Calculations on PtNi3Si4 (space group Cmmm) (constrained to the PtNi3Al4 lattice) with LAK yield a density of states N(E) averaged over approximately EF ± 0.2 eV of 0.311 states/eV per atom.
With rev-vdW-DF2, we obtain for IrCu5 (space group R-3m) (remark: doubtful: it includes the strain energy of another functional's geometry) a ΔHf of 0.39 eV atom⁻¹.